formula, space group, functional, result
C14H7F4NO, "P-1, No. 2", r²SCAN+rVV10, Bader volume averaged over C sites 8.9 Å^3; Bader volume averaged over H sites 6.3 Å^3; Bader volume averaged over O sites 15.3 Å^3; Bader volume averaged over N sites 15.3 Å^3; Bader volume averaged over F sites 15.0 Å^3
Mg3AuAl3Si2, "P-62m, No. 189", r2SCAN, ⟨q_Bader⟩(Mg) 1.61 e; ⟨q_Bader⟩(Au) -3.84 e; ⟨q_Bader⟩(Al) 1.59 e; ⟨q_Bader⟩(Si) -2.89 e
LiAc4Ti3O12, "P-1, No. 2", r²SCAN+U, net spin moment 0.0 Bohr magnetons per atom
C10H9NO3, "P-1, No. 2", r²SCAN+rVV10 shifted to the HSE06 gap, static index of refraction (electronic only) 1.74; clamped-ion dielectric permittivity ε(∞) 3.04; 589 nm refractive index 1.78; birefringence Δn at long wavelengths 0.322; birefringence at 589 nm 0.358; Abbe coefficient 26
RbCaBrCl2, "P4/mmm, No. 123", r²SCAN+rVV10, energy separation between the two highest valence bands 0.00 eV
Tl2CdBr8, "C2/m, No. 12", r²SCAN+rVV10, hull distance 49 meV atom⁻¹; cohesive energy 2.28 eV atom⁻¹; theoretical density 5.27 g/cc; heat of formation with spin-orbit effects included -0.648 eV atom⁻¹
Dy7C2OI12, "P-1, No. 2", r²SCAN+rVV10, ⟨q_Bader⟩(Dy) 1.79 e; ⟨q_Bader⟩(C) -1.51 e; ⟨q_Bader⟩(O) -1.41 e; ⟨q_Bader⟩(I) -0.67 e
Nb4GaGe, "P4/mcc, No. 124", r2SCAN, small-sphere absorption in water over the 400–700 nm range 12 μm²/μm³; small-sphere absorption in water over the 700–1350 nm range 4.4 μm²/μm³
Na6Ca3P4S16, "R3m, No. 160", r2SCAN, energy separation between the two highest valence bands 0.00 eV
Pd4CuAs2, "P4/mmm, No. 123", r2SCAN, real part of the relative permittivity at 633 nm -4.6; ε″(633 nm) 15
Ti2NbBi, "P4/mmm, No. 123", r2SCAN, absolute value of eQV_zz/h at the niobium nucleus 89.9 MHz; highest Nb NQR frequency 15.0 MHz; EFG V_zz (Bi) -13.7 ×10²¹ V/m²; EFG asymmetry (Bi) 0.00; absolute value of eQV_zz/h at the bismuth nucleus 140 MHz; highest Bi NQR frequency 23.4 MHz
K2Pb(SeO3)2, R-3m, r2SCAN, ⟨q_Bader⟩(K) 0.89 e; ⟨q_Bader⟩(Pb) 1.43 e; ⟨q_Bader⟩(Se) 1.94 e; ⟨q_Bader⟩(O) -1.18 e
ZrTi2, "Cmcm, No. 63", r2SCAN, EFG V_zz (Zr) 5.65 ×10²¹ V/m²; EFG asymmetry (Zr) 0.03; absolute value of eQV_zz/h at the zirconium nucleus 24.1 MHz; highest Zr NQR frequency 7.22 MHz; EFG V_zz (Ti) -1.47 ×10²¹ V/m²; EFG asymmetry (Ti) 0.12
Sr2MgPt3Sb4, P-4m2, r2SCAN, small-sphere absorption in water over the 400–700 nm range 18 μm²/μm³; small-sphere absorption in water over the 700–1350 nm range 9.9 μm²/μm³
Ti3Ni5, "Ibam, No. 72", r2SCAN, 3d-projected local density of states at the Fermi level per eV per titanium atom 0.71; 3d-projected local density of states at the Fermi level per eV per nickel atom 0.33
TlYGeCl6, "P312, No. 149", r²SCAN+rVV10, calculated lowest direct bandgap 4.15 eV; calculated E_gap with SO coupling 3.75 eV